Task: estimate the DD-PBE0 on HSE06 geometries result for the complex formed by a Ge atom occupying a Ga lattice site and interstitial N in wurtzite gallium nitride (space group P63mc, No. 186) (charge +1, spin 1/2, about C1 symmetry, nucleus: Ga with 4 N at 1.91 to 1.94 Å, 2.64 Å from the atom with the most spin).
Answer: nuclear quadrupole coupling constant (NQCC) of gallium-69 28.7 MHz and Voronoi atomic spin population ρ 0.017 electrons

Q: What does DFT-HSE06 give for a Pd atom occupying a Ga lattice site in monoclinic gallium oxide (charge -1, spin 1, on the Ga site with 6 O at a mean 2.00 Å, about Cs symmetry, nucleus: Ga with 4 O at 1.79 to 1.87 Å, 3.4 Å from the atom with the most spin, mean of 2 alike)?
A: The nuclear quadrupole coupling constant (NQCC) of gallium-69 is 22.1 MHz, the quadrupolar asymmetry parameter η_Q is 0.21, the Voronoi atomic spin population ρ is 0.004 electrons, the s-orbital spin population in the atom's PAW sphere is 0.001 electrons, the site-projected net spin of p character (PAW sphere) is 0.002 electrons and the integrated d spin density inside the atomic PAW sphere is 0.001 electrons.